Computed values

ScSbO4 [Cmmm, #65] / r2SCAN / mean Bader basin volume (Sc) 8.3 Å³ / mean Bader basin volume (Sb) 9.2 Å³ / mean Bader basin volume (O) 13.4 Å³